{"compound": "BaCoSi2", "space_group": "Pmmn", "system": "(100) surface, 5.8 Å film", "method": "HSE06", "computed bandgap energy [eV]": 0.00}
{"compound": "Zr2NbIn", "space_group": "P4/mmm", "system": "(110) facet, 5.0 Å film", "method": "HSE06", "computed bandgap energy [eV]": 0.00}
{"compound": "Cu2HgGeTe3S", "space_group": "Cm", "method": "HSE12", "computed bandgap energy [eV]": 0.64}
{"compound": "Sn2Mg2S3Te", "space_group": "P4mm", "method": "LDA", "computed bandgap energy [eV]": 0.00}
{"compound": "ThP2S6", "space_group": "P42/m", "system": "(100) facet, 13.9 Å film", "method": "HSE06", "computed bandgap energy [eV]": 0.00}
{"compound": "TiMoAlC", "space_group": "P63mc", "system": "(11-20) surface, 6.0 Å film", "method": "HISS", "computed bandgap energy [eV]": 0.00}
{"compound": "La6CuSe5", "space_group": "C2/m", "system": "(010) facet, 6.4 Å film", "method": "HSEsol", "computed bandgap energy [eV]": 0.00}
{"compound": "VPt3", "space_group": "P21/m", "method": "HSE06", "computed bandgap energy [eV]": 0.00}